First-principles data

When the HfZrO (11-20) surface (#156) (t_film = 8.1 Å) is calculated with DFT (PBEsol), the calculated band gap E_g is 0.00 eV.
When the Sc3In2Te6 (110) surface (#12) (t_film = 11.9 Å) is calculated with TM (remark: doubtful: the gap is so narrow that the bands may be crossed or inverted), the calculated band gap E_g is 0.12 eV.